DFT results

When ordered W0.5Mo0.5S0.5Se1.5 (Pm, No. 6) (uniaxial strain ε = +0.8% along [010]) is calculated with GFN1-xTB (tight binding) (remark: doubtful: it relaxed to a cell whose proportions differ from the given one's by over 8%), the V/N is 18.9 A^3/atom.
When Pb4Cd4S7Se (P3m1) is calculated with GGA-PBEsol, the V/N is 29.5 A^3/atom.
When TlYbS2 (P63/mmc, No. 194) is calculated with GGA-PBEsol, the V/N is 24.1 A^3/atom.
We ran DFT-LDA on FePdSb (P4/nmm, No. 129) (parallel spin alignment) and found that its V/N is 15.6 A^3/atom.
When MnCoPd2Ni8 (I4mm, No. 107) is calculated with GGA-PBEsol, the V/N is 11.3 A^3/atom.
When ordered ZrRhSb0.25As0.75 (P-43m, No. 215) is calculated with GGA-PBEsol, the V/N is 18.9 A^3/atom.
When RaCd2P2 (P-3m1, No. 164) is calculated with r²SCAN, the V/N is 26.8 A^3/atom.
We ran HSE on PuRhGa (P-62m) (remark: not the ground state) and found that its V/N is 19.6 A^3/atom.